Compound  Symmetry  Theory  E_form [eV per atom]  experiment
chalcopyrite CuBS₂  -  DFT-HSE06  -0.46  -
Sc₈O₇N  No. 47  DFT-r2SCAN  -3.03  -
BeZr₂BN  No. 187  DFT-r2SCAN  -0.96  -
CuHf₅ScTe₂  No. 38  r2SCAN+rVV10  -0.50  -
ordered Ge₀.₅Si₀.₅O₂  No. 82  r2SCAN0  -2.43  -
CuRhMg₄  No. 97  DFT-r2SCAN  -0.28  -
CrVO4-type VFeO₄  -  r2SCAN+U  -2.07  VFeO4 (P-1): formation enthalpy = -277.72 kcal/mol (298 K)
InTeO₃F  No. 62  r2SCAN+rVV10  -1.69  -
ZrFeRuSn  F-43m  r2SCAN+rVV10  -0.35  -
Ga₃Mg₇  No. 186  DFT-r2SCAN  -0.09  -
Re₆Ra₄O₁₉  No. 197  DFT-r2SCAN  -2.16  -
In₄TeSe₂  No. 58  r2SCAN+rVV10  -0.48  -